[r2SCAN+U] Ag2Mn3Cl8 [R-3m, No. 166]: net magnetization = 0.0 μB/atom
[r2SCAN+rVV10] Ru2TiSb [I4/mmm, No. 139] (remark: the magnetic order is undecided): net magnetization = 0.2 μB/atom
[r2SCAN+D4] YOI (yttrium oxyiodide) [P4/nmm, No. 129]: net magnetization = 0.0 μB/atom
[r2SCAN+U] MoF3 (molybdenum trifluoride) [Pm-3m, No. 221]: net magnetization = 0.0 μB/atom
[r²SCAN] Sr2CoAl2O7 [P-421m, No. 113]: net magnetization = 0.0 μB/atom
[PBE] Ta4ZnB4 [Immm, No. 71]: net magnetization = 0.0 μB/atom
[r2SCAN+rVV10] Ba2PH [R-3m, No. 166]: net magnetization = 0.0 μB/atom
[r²SCAN] Ca2ScOsO6 [P21/c, No. 14]: net magnetization = 0.0 μB/atom
[r²SCAN] Mn3Ge2 [C2/m, No. 12]: net magnetization = 0.0 μB/atom
[r2SCAN+rVV10] TlAlTi3O8 [R-3m, No. 166]: net magnetization = 0.0 μB/atom
[r²SCAN] LuAcS3 [Pnma]: net magnetization = 0.0 μB/atom
[r2SCAN+rVV10] BaPtTe2 [Cmcm, No. 63]: net magnetization = 0.0 μB/atom
[r2SCAN+rVV10] NaNi4Sn2 [I4/mcm, No. 140]: net magnetization = 0.0 μB/atom
[r²SCAN] K2CuO2 [Ibam, No. 72]: net magnetization = 0.0 μB/atom
[r²SCAN] Fe3Se5S [P2/m]: net magnetization = 0.0 μB/atom
[r2SCAN+rVV10] PtGa2I8 [C2/m, No. 12]: net magnetization = 0.0 μB/atom